First-principles data

1. an O vacancy with added H near the interface of amorphous La2O3 on amorphous SiO2, 3.1 Å into the amorphous La2O3 from interface 1: HSE06 hybrid DFT (remark: one site in one model; shallow levels aren't counted; the passivant doesn't stay bonded at the defect; includes a wider rearrangement of the stack) stable charge state at the a-La2O3 VBM 3 e, equilibrium charge state at E_F = E_C in a-La2O3 -1 e